DFT results

We ran HSE06-D3(BJ)//r²SCAN+rVV10 with a ωB97M-V cluster correction on the reaction H2Se(g) → SeH* + H* (dissociative adsorption) at the two atoms of one dimer (bare Ge and bare Ge) on otherwise H-covered Ge(001)-2×1 (2.56 nm² cell) (remark: r2SCAN+rVV10 missed its lab check on barriers) and found that its energy barrier measured from the adsorbed state is 0.31 eV, its ΔE_TS with reactants at infinite separation as reference is -0.45 eV and its barrier for the reverse reaction is 1.70 eV.

When the aqueous cleavage of the Si-O bond of C6H18O3Si3 (SMILES C[Si]1(C)O[Si](C)(C)[O:2][Si:1](C)(C)O1, between its mapped atoms) by acid hydrolysis with H3O⁺ (associative pathway, 3 additional explicit waters, etchant concentration 1 mol/L) is calculated with ωB97M-V/SMD//B3LYP-D4 (remark: this method missed its lab check; probably too high, as the hydronium must stay beside the bond), the largest free energy barrier at 25 °C measured from the reactants or any preceding minimum is 90.7 kJ mol⁻¹, the log10 of the reaction rate per bond in 1/s from the Eyring equation at 25 °C with 1 M etchant is -3.1 and the log_10 of the per-bond second-order Eyring rate constant (M⁻¹ s⁻¹) at 25 °C in the dilute limit is -3.1.

When the reaction Cu(dmap)* → Cu(CH3N(CH3)CH2CH(CH2)O)* + H* on Al-terminated θ-CuAl2(001) (dmap: 1-dimethylamino-2-propoxide) is calculated with rev-vdW-DF2, the TS C···H distance (bond cleavage) is 1.58 angstrom, the TS imaginary mode frequency with a frozen slab (absolute value) is 1231 cm-1, the Q_ads^TS (Bader, net) is -2.18 e and the zero-point energy correction to the forward activation energy is -0.22 eV.

We ran r²SCAN on HSE06 geometries on the N–F complex (N_O–F_i) in alpha-quartz silicon(IV) oxide (space group #154) (charge -1, spin 1/2, about C1 symmetry, nucleus: F with 1 Si at 1.72 Å, part of the defect, 2.22 Å from the atom with the most spin) and found that its Voronoi spin population of the atom is 0.089 electrons.

When a C atom (in CO2; bonded to 2 O, and to Si of the surface) of reacted CO2 (inserted into a surface Si-Si bond) on H/Si(100)-(2×1) (1 ML, one H per dimer atom) (coverage 0.85 × 10¹⁴ cm⁻²) is calculated with r²SCAN ΔSCF on r²SCAN+rVV10 geometries (remark: not checked against measurements; other products may be lower; less sure, as electrons probably drifted into a level that the hole pulls down), the shift in C 1s core ionisation energy relative to carbon attached to 2 O in CO2 gas is -5.52 eV and the electronic relaxation part of the carbon 1s XPS shift, referenced to C attached to 2 O in CO2 vapour is -4.05 eV.

When B on Sb's site in AlSb (space group F-43m) is calculated with r²SCAN+rVV10 with HSE06 band edges (remark: a further charge may be stable), the highest stable charge q is 0.00 e and the lowest stable net charge is -2 e.

We ran hybrid DFT (HSE06) on interstitial Ta in monoclinic HfO2 (space group P21/c) (charge +2, spin 1/2, about C1 symmetry, nucleus: O with 4 Hf at 2.15 to 2.46 Å, 1 Ta at 2.39 Å and 1 O at 2.41 Å, 2.39 Å from the atom with the most spin) and found that its ¹⁷O HFC principal value A_ii (lowest in magnitude) is -10.1 MHz, its intermediate-magnitude principal value of the ¹⁷O hyperfine tensor is -10.8 MHz, its largest-magnitude principal value of the ¹⁷O hyperfine tensor is -13.0 MHz and its core-polarisation term of the isotropic ¹⁷O HFCC is -0.07 MHz.

We ran r²SCAN + T-matrix and Boltzmann transport on H at an interstitial site (H_i) in c-boron nitride (charge-neutral paramagnetic centers with 1 unpaired electron, N_def = 1×10^20 cm^-3) (remark: this method missed its lab check; leaves out scattering by the defect's spin or reorientation) and found that its lattice thermal conductivity reduction at 300 K is 34 % and its excess thermal resistivity at 300 K is 0.64 m K/kW.